DFT results

Task: estimate the r2SCAN+rVV10 result for a neutral S atom on Ge's site in Ge(001)-(2×1):Cl (cell cross-section 1.28 nm² parallel to the surface) (remark: includes a rearrangement of the surface).
Answer: mean length of the S atom's bonds to the host (in the top atomic layer) 2.39 Å, mean length of the S atom's bonds to the host (in the third atomic layer (between the dimer rows)) 2.39 Å and mean length of the S atom's bonds to the host (in the third atomic layer (under a dimer row)) 2.39 Å